When Hf$_2$ZrNiSi$_4$ (space group No. 6) is calculated with DFT (LDA), the electronic DOS in a window of about ±0.2 eV centered on the Fermi energy is 0.527 states/eV per atom.